First-principles data

crystal & symmetry & case & theory & average distance between the defect C atom and 2 neighboring O atoms [Å] \\
\hline
monoclinic ZrO2 & P21/c & C on O's site next to Ga on Zr's site, charge +3, at a 3-fold site of O, C1 symmetry & HSE06 at r²SCAN's lattice & 1.266 \\